Formula & Symmetry & Case & Method & Remark & Result & lab value \\
\hline
Ni2SiO4 & Fd-3m & -0.5% uniaxial strain along [111] & MVS & - & net magnetic moment 0.6 μB/atom & - \\
cubic Mo$_{3}$Al & Fm$\bar{3}$m, cubic & - & r²SCAN & - & density of states within about 0.2 eV of the Fermi level 0.803 states/eV per atom; mean Fermi velocity 4.622 10⁵ m/s; shear modulus (Hill average) 68.52 GPa; Young's modulus (Hill average) 186.8 GPa; elastic constant C11 271.9 GPa; elastic constant C12 206.3 GPa & - \\
tetragonal dicobalt boride & I4/mcm, tetragonal & pressure: 5 GPa & PBEsol & - & calculated band gap 0.0 eV & Co2B (I4/mcm) at ambient pressure: band gap = 0 eV (a metal, no gap) \\
trigonal MoW$_{2}$NbS$_{8}$ & P3m1, trigonal & - & MS0 & doubtful: it includes the strain energy of another functional's geometry & formation energy -0.8 eV/atom & - \\
tetragonal PtBaSi$_{3}$ & I4mm, tetragonal & (001)-plane biaxial strain: -3% & PET-OMAD-S (machine-learned potential) & - & energy relative to the unstrained cell 18.85 meV/atom; mean in-plane stress, positive in tension -5.461 GPa & - \\
tetragonal Au$_{2}$PtTi$_{3}$ & P4/mmm, tetragonal & - & PBEsol & - & calculated band gap 0.0 eV & - \\
rhombohedral BiSnCu & R$\bar{3}$m, rhombohedral & pressure: 3 GPa & HISS & - & calculated band gap 0.0 eV & - \\
phenacite-type germanium nitride & - & [1$\bar{1}$00]–[11$\bar{2}$0] shear strain: +3.6% & GLLB-SC & - & mean electron effective mass 0.26 m_e & - \\
ScPtNS & P4/mmm & - & PET-OMat-S (machine-learned potential) & - & elastic constant C44 13.46 GPa; Poisson's ratio (Hill average) 0.354 & - \\
C5H3I2N & Fmm2 & - & BEEF-vdW & - & shear modulus (Hill average) 2.60 GPa; Young's modulus (Hill average) 6.84 GPa; Poisson's ratio (Hill average) 0.317 & - \\
Mg2C3 & Pnnm & - & HSE06 & - & calculated smallest direct gap 3.538 eV & - \\
Cr2CoB2 & Immm & - & mBEEF & doubtful: it includes the strain energy of another functional's geometry & formation energy -0.2 eV/atom & - \\